DFT results

Calculations on interstitial Mo in wurtzite GaN [P63mc] (net spin 3 μB at charge +3 and 2 μB at charge +2) with r²SCAN (remark: such barriers missed their lab check, and real ones can be far lower) yield a Marcus capture barrier (electron capture at charge +3) of 0.14 eV, a classical capture barrier from the configuration-coordinate curves (hole capture at charge +2) of 0.03 eV and a Marcus capture barrier (hole capture at charge +2) of 0.03 eV.

Calculations on Ir_Hf in baddeleyite-type hafnium(IV) oxide (net magnetization 0 μB (q = +1), 1 μB (q = 0)) with HSE (remark: the spin is unsure; a lower electronic state was found; such barriers missed their lab check, and real ones can be far lower) yield a Marcus capture barrier (electron capture at charge +1) of 1.24 eV.

Calculations on Sb on Ge's site next to a vacancy of Ge in diamond-cubic Ge [Fd-3m] (net spin 1 μB at charge 0 and 2 μB at charge -1) with HISS (remark: the spin is unsure; the carrier changes its orbital on the way; such barriers missed their lab check, and real ones can be far lower) yield a Marcus capture barrier (electron capture at charge 0) of 1.00 eV and a Marcus capture barrier (hole capture at charge -1) of 0.09 eV.

Calculations on Ti on Si's site next to a vacancy of C in 4H-SiC [P63mc] (on the hexagonal site of C and the quasi-cubic site of Si, net spin 0 μB at charge 0 and 1 μB at charge -1) with DD-r²SCAN (remark: the spin is unsure; a lower electronic state was found; such barriers missed their lab check, and real ones can be far lower) yield a Marcus capture barrier (electron capture at charge 0) of 0.54 eV and a Marcus capture barrier (hole capture at charge -1) of 1.22 eV.

With HSE, we obtain for V_Ga in beta-gallium sesquioxide [C2/m, No. 12] (Ga site with O coordination number 4 and average bond distance 1.84 Å, supercell moment 2 μB for charge +1, 1 μB for charge 0) (remark: the same atoms are lower as another defect; one charge is never the lowest (negative U); the host also self-traps holes; such barriers missed their lab check, and real ones can be far lower) a Marcus capture barrier (hole capture at charge 0) of 0.02 eV.

Calculations on Co_Hf in HfZrO4 (hafnium zirconate) [Pc, No. 7] (net magnetization 2 μB (q = +1), 3 μB (q = 0), metastable geometry for q = 0) with r²SCAN (remark: the same atoms are lower as another defect; a lower electronic state was found; from an extrapolated curve; such barriers missed their lab check, and real ones can be far lower) yield a Marcus capture barrier (electron capture at charge +1) of 2.10 eV.

With HISS, we obtain for Re_Si in β-trisilicon tetranitride (net magnetization 0 μB (q = -1), 1 μB (q = -2), metastable geometry for q = -2) (remark: one charge is never the lowest (negative U); the carrier changes its orbital on the way; such barriers missed their lab check, and real ones can be far lower) a Marcus capture barrier (electron capture at charge -1) of 0.00 eV.

With HISS, we obtain for Sb on Si's site next to interstitial Cl in diamond cubic Si [Fd-3m] (net spin 1 μB at charge +1 and 0 μB at charge 0, in a metastable form at charge 0) (remark: one charge is never the lowest (negative U); the pair isn't bound at some charges; one vibration describes it poorly; such barriers missed their lab check, and real ones can be far lower) a Marcus capture barrier (electron capture at charge +1) of 0.00 eV.

Calculations on Cu_Si in α-quartz silicon(IV) oxide (net magnetization 2 μB (q = -1), 1 μB (q = -2)) with r²SCAN (remark: such barriers missed their lab check, and real ones can be far lower) yield a Marcus capture barrier (electron capture at charge -1) of 0.66 eV and a Marcus capture barrier (hole capture at charge -2) of 2.47 eV.

Calculations on interstitial Co in alpha-Al2O3 [R-3c] (net spin 2 μB at charge +3 and 3 μB at charge +2, in a metastable form at charge +3) with DD-r²SCAN (remark: a lower electronic state was found; such barriers missed their lab check, and real ones can be far lower) yield a Marcus capture barrier (hole capture at charge +2) of 0.00 eV.

Calculations on Sb on Si's site next to interstitial H in zinc-blende SiGe [F-43m] (an ordered alloy, net spin 0 μB at charge +2 and 1 μB at charge +1, in a metastable form at charge +1) with DD-r²SCAN (remark: one charge is never the lowest (negative U); the pair isn't bound at some charges; such barriers missed their lab check, and real ones can be far lower) yield a Marcus capture barrier (electron capture at charge +2) of 1.05 eV, a classical capture barrier from the configuration-coordinate curves (hole capture at charge +1) of 0.65 eV and a Marcus capture barrier (hole capture at charge +1) of 0.61 eV.

Calculations on V_Hf in hafnon (hafnium(IV) silicate) (net magnetization 0 μB (q = 0), 1 μB (q = -1)) with HSE (remark: a lower electronic state was found; one charge is never the lowest (negative U); the carrier changes its orbital on the way; one vibration describes it poorly; such barriers missed their lab check, and real ones can be far lower) yield a Marcus capture barrier (electron capture at charge 0) of 0.17 eV, a classical capture barrier from the configuration-coordinate curves (hole capture at charge -1) of 0.38 eV and a Marcus capture barrier (hole capture at charge -1) of 0.20 eV.